First-principles data

At the HISS level, MoReSe4 (space group Pmmn) shows a density of states within about 0.4 eV of the Fermi energy of 0.317 states/eV per atom.